Computed values

| compound | case | functional | remark | result |
|---|---|---|---|---|
| monoclinic HfO$_2$(010) between tungsten(110) electrodes | W atom (bonded to 1 O at 2.17 Å and 10 W at 2.71 to 3.22 Å; bonded to the added O; 2.2 Å into the electrode from the electrode's outer plane) at interstitial O (2.5 Å into the electrode from the electrode's outer plane) in a stack | LAK ΔSCF on r²SCAN geometries | atoms' shifts narrowly missed their lab check; one small model of the interface | core-level W 4f binding-energy shift (relative to the same atom without the defect) 0.35 eV |
| 1L WSe$_2$ covered by amorphous HfO$_2$ | W atom (bonded to 5 Se at 2.50 to 2.52 Å; 2.6 Å from the defect's centre; 3.1 Å into the monolayer WSe2 from the other interface) at a Se vacancy (charge -1; spin moment 1 μB; 1.6 Å into the monolayer WSe2 from the interface) in a stack | HSE06 ΔSCF on HSE06+D3(BJ) geometries | atoms' shifts narrowly missed their lab check; one small model of the interface; the mean of any spin-split line | core-level W 4f binding-energy shift (relative to the mean line inside the monolayer WSe2 without the defect) -0.76 eV |